Calculated properties

We ran HSE06 hybrid DFT on the vacancy adjacent to an oxygen interstitial defect in diamond cubic Si (charge -1, spin 1/2, about C2v symmetry, nucleus: Si with 4 Si at 2.36 to 2.37 Å, 3.97 Å from the atom with the most spin, mean of 2 alike) (remark: rough, as it's sensitive to the k-mesh; the isotropic part lacks core polarization) and found that its ²⁹Si A-tensor principal component of least magnitude is -17.1 MHz, its ²⁹Si A-tensor principal component of second-largest magnitude is -18.0 MHz and its largest-magnitude principal component of A(²⁹Si) is -26.8 MHz.